crystal & space group & case & theory & remark & result \\
\hline
amorphous In$_{2}$O$_{3}$ & - & O atom (bonded to 4 In; 3.12 Å from the defect) at interstitial H (charge +1; as a hydroxyl; nearest metals In at 2.6 Å, In at 2.6 Å, In at 2.6 Å, In at 3.1 Å and In at 3.5 Å) & r²SCAN & not checked against measurements; a learned potential made the glass; without the cell's charged background, about 0.2 eV higher per unit of positive charge; with the core hole its sign may differ & ΔE$_{B}$(O 1s, initial state) with respect to the pristine-film O average 0.17 eV; initial-state O 1s core-level binding energy shift relative to the same atom in the defect-free structure -0.02 eV \\
beta-silicon nitride & - & chromium substitutional on silicon (Cr$_\text{Si}$), spin state with total moment 3 μB for defect charge -1 and 4 μB for defect charge -2 & HSE06 + one-dimensional multiphonon theory & such values missed their lab check badly, and real capture can be far faster & direct MPE electron capture cross section at 300 K (initial charge -1) 8.2e-21 cm²; direct MPE electron capture cross section at 150 K (initial charge -1) 9.2e-22 cm²; direct MPE electron capture cross section at 450 K (initial charge -1) 3e-20 cm²; C$_{n}$ (300 K, direct multiphonon capture, defect charge q = -1 before capture) 1.1e-13 cm³/s; apparent activation energy for thermally activated electron capture, from σ$_{n}$(T) near 300 K, capture at charge -1 0.08 eV \\
diamond cubic Si & Fd-3m & interstitial B, charge 0, spin 1/2, about Cs symmetry, nucleus: Si with 1 B at 2.02 Å and 3 Si at 2.35 to 2.38 Å, 2.02 Å from the atom with the most spin & HSE & this charge is never the stable one; the isotropic part lacks core polarization & ²⁹Si isotropic hf coupling (A$_{xx}$ + A$_{yy}$ + A$_{zz}$)/3 -20.7 MHz; ²⁹Si anisotropic HFCC A$_{aniso}$ (A∥ = A$_{iso}$ + 2A_aniso) -0.88 MHz \\
a-InGaZnO$_{4}$ cooled at a rate of 270 × 10¹² K/s & - & O atom (bonded to 2 In and 1 Zn at 1.99 to 2.10 Å), melt-quench model no. 6, without defects & HSE06 on r2SCAN geometries & such values missed their lab check; a learned potential made the glass & oxygen-17 quadrupolar coupling C_Q 3.85 MHz \\
Ni3Si & Pm-3m & C trapped at a vacancy of Si & RPBE on rescaled r2SCAN geometries & not checked against measurements & common logarithm of the vacancy content per matrix atom that puts half of the C in C–vacancy complexes at 100 °C -10.6; common logarithm of the vacancy content per matrix atom that puts half of the C in C–vacancy complexes at 400 °C -6.7; common logarithm of the vacancy content per matrix atom that puts half of the C in C–vacancy complexes at 800 °C -4.9 \\
Zr_Ta in a-TaN & - & site-averaged & PBEsol on r2SCAN geometries & not checked against measurements; a learned potential made the glass & E$_{sub}$ (vs. bulk Zr and bulk Ta) -0.95 eV \\
low quartz (silica) & - & copper substitutional on silicon (Cu$_\text{Si}$), μ$_{i}$ = μ$_{i}$(pure element) for every species & r2SCAN with HSE06 band edges & not checked against measurements & formation energy with the Fermi level at midgap 9.33 eV; stable charge state q at midgap E$_{F}$ -1 e \\
gas-phase ligand exchange Ti(N(CH3)2)3Cp + BH3 → TiH(N(CH3)2)2Cp + BH2N(CH3)2 & - & - & PBE0-D3(BJ)//ωB97X-D3(BJ) & not checked against measurements & ΔH$_{r}$(T = 298 K) -96.7 kJ/mol \\
the reaction CCN* → CN* + C* on Al-terminated γ-TiAl(110) & - & - & RPBE//rev-vdW-DF2 & not checked against measurements & surface reaction energy ΔE, each adsorbate in its own cell 0.25 eV \\
the gas-phase dissociative electron attachment e⁻ + SiN → Si⁻ + N & - & parent molecule: silicon mononitride & B2GP-PLYP-D3(BJ)//ωB97X-D3(BJ) & not checked against measurements & 0 K thermochemical limit for the reaction 3.02 eV \\
θ-CuAl$_{2}$ (101)[010] symmetric tilt grain boundary with Cl replacing Al & - & solute concentration per unit boundary area: 1.08 nm⁻² & PBEsol + Landauer transport & the same calculation in r2SCAN missed its lab check on pure metals' clean boundaries; a lower structure of the clean boundary exists; may not be converged & change in specific resistance relative to the clean grain boundary 0.067 fΩ m²; area-specific resistance 0.704 fΩ m²; average probability of electron reflection 41.6 %; Landauer conductance per unit cross-sectional area 0.5908 ×10¹⁵ S/m² \\
intermediate in the gas-phase ligand metathesis BCl$_{3}$ + BH$_{3}$ → BHCl$_{2}$ + BH$_{2}$Cl & - & singlet state, old and new bonds both present & ωB97X-D3(BJ) & - & ΔS with respect to the free reactants at 298 K and 1 bar -140.9 J/(mol K); B-B bond length for the extra bond linking the two reactants 2.02 Å; Mayer bond index of the additional B–B bond between the reactant fragments 0.20; net Hirshfeld charge on the first reactant moiety 0.03 e \\
bare RuAl(110) & - & Cl atom (in ClSi; bonded to Si) of reacted SiCl2 (split into ClSi (on Al and Ru) and Cl (on Al and Ru)), coverage 1.00 per nm² & r2SCAN on r2SCAN+rVV10 geometries & other products may be lower & Q$_{Bader}$ of Cl (ground state) -0.74 e; Bader charge on Cl in the core-hole state, including the charge of the hole -0.08 e; number of electrons gained by the adsorbate on core-hole formation from Bader analysis, which overestimates the charge transfer 0.89 \\
monoclinic hafnium oxide & #14 & aluminum substitutional on hafnium (Al$_\text{Hf}$), charge 0, spin 1/2, about C1 symmetry, nucleus: Al with 6 O at 1.85 to 2.10 Å, part of the defect, 2.1 Å from the atom with the most spin & DD-PBE0 on HSE06 geometries & a lower, rearranged state exists; the isotropic part lacks core polarization & ²⁷Al Fermi contact coupling A$_{iso}$ -15.0 MHz; ²⁷Al anisotropic hyperfine constant b (A∥ = a + 2b) 0.83 MHz \\
MoO$_{2}$I$_{2}$⁻(g) → MoOI$_{2}$(g) + O⁻(g) & - & - & ωB97M-V//ωB97X-D3(BJ) & not checked against measurements; unsure, as CCSD(T) disagrees & energy change on dissociation at 0 K 7.29 eV \\
ligand redistribution Si(CH$_{3}$)$_{4}$(g) + AlH$_{3}$(g) → SiH(CH$_{3}$)$_{3}$(g) + AlH$_{2}$(CH$_{3}$)(g) & - & - & ωB97X-D3(BJ) & - & singlet TS entropy relative to isolated reactants (T = 298 K, p = 1 bar) -145.2 J/(mol K); ΔZPE‡ (singlet, relative to separated reactants) 13.7 kJ/mol \\
gas-phase dissociation Mo(Me-amd)2⁻ (rearranged) → Mo(Me-amd)⁻ + Me-amd & - & Me-amd: N,N'-dimethylacetamidinato & ωB97M-V//ωB97X-D3(BJ) & not checked against measurements; a ground state's spin is unsure; the ion is at best metastable & energy change on dissociation at 0 K 3.56 eV \\
H$_{2}$O(a) + O(a) → 2 OH(a) step at the molybdenum (110) surface & - & - & rev-vdW-DF2 & this method missed its lab check; a lower minimum lies just before the saddle & activation barrier from reactants adsorbed at infinite separation 0.23 eV \\
Cu_Si substitutional defect at the (110) twin boundary in MnP-type NiSi & - & solute on the most highly compressed Si site, 0.68 nm² of boundary per solute atom & r²SCAN & not checked against measurements & E$_{seg}$ vs. substitutional solute in bulk NiSi (E$_{seg}$ < 0: segregation favored) -0.66 eV \\
the aqueous conversion of [ZrF4(H2O)4] (dodecahedral, singlet) to [ZrF4(H2O)2] (octahedral, singlet) & - & balanced by liquid water & PBE0-D3(BJ)/SMD//B3LYP-D4 with no outer waters & not checked against measurements & standard free energy change ΔG° at 25 °C -37.6 kJ/mol \\
gaseous MoHF5 & - & name: pentafluorohydridomolybdenum & ωB97M-V without VV10//ωB97X-D3(BJ) & - & permanent electric dipole moment 0.91 D \\
H-covered Si$_{0.5}$Ge$_{0.5}$(001)-2×1, coherently strained to Si (−2.0% in-plane strain) & - & reaction PH3(g) + H* → PH2* + H2(g) (exchange with a surface group; the two bonds swap partners) at a surface Si atom, surface cell area 2.36 nm² & transition-state theory on HSE06-D3(BJ)//r2SCAN+rVV10 & not checked against measurements; one random arrangement of the alloy & lg(r/s⁻¹) per free surface site, gas → TS, 1 Torr, 400 °C -10.7; lg(r/s⁻¹) per free surface site, gas → TS, 1 Torr, 600 °C -7.5; lg(r/s⁻¹) per free surface site, gas → TS, 1 Torr, 800 °C -5.5; lg(r/s⁻¹) per free surface site, gas → TS, 1 Torr, 1000 °C -4.0; log10 of the rate constant in s⁻¹ from the adsorbed state at 400 °C -3.6; log10 of the rate constant in s⁻¹ from the adsorbed state at 600 °C 0.0 \\
gaseous PtCl2⁻ & - & doublet, anion of: platinum dichloride & ωB97X-D3(BJ) & - & ZPE 0.052 eV \\
amorphous indium gallium zinc oxide (In:Ga:Zn = 2:2:1 in atomic ratio) with interstitial hydrogen & - & site-averaged & HISS + transition-state theory with r2SCAN prefactors & a learned potential made the glass; not checked against measurements; only 11 of 32 sites gave a value; in r2SCAN it would probably ionise first at some sites; a larger cell would probably lower r2SCAN's barrier at most sites & log10 of the rate in Hz at 100 °C for the lowest-barrier hop that takes H off a metal and into a hydroxyl, charge -1 -4.7; log10 of the rate in Hz at 250 °C for the lowest-barrier hop that takes H off a metal and into a hydroxyl, charge -1 0.4; log10 of the rate in Hz at 400 °C for the lowest-barrier hop that takes H off a metal and into a hydroxyl, charge -1 3.3 \\